First-principles data

1. Ta3AlC2 MAX phase, face: (0 0 1), rich: C: DFT-r2SCAN surface energy of the lowest termination of (001) at the C-rich limit 1.91 J/m², work function of the lowest termination of (001) at the C-rich limit 4.19 eV